Simulation summary

alpha-cristobalite SiO2 (101) surface carrying 4.9 × 10¹⁴ single silanols/cm², band of the O-H stretch of weakly hydrogen-bonded OH bonded to Si (the lower in wavenumber of 2 such; one mode per cell) at the reacting site after the step Sn-O-H* + HfCl4 → Sn-O-HfCl3* + HCl (earlier: SnCl4 binds at O-H and loses Cl as HCl, then H2O replaces the grafted group's Cl with OH, releasing HCl (three times)), cell covering 1.6 square nanometres
functional: r²SCAN+rVV10
remark: such values missed their lab check in r2SCAN+rVV10; the product may have lower forms; rough for a hydrogen-bonded group
anharmonic wavenumber (Morse estimate): 3497 cm-1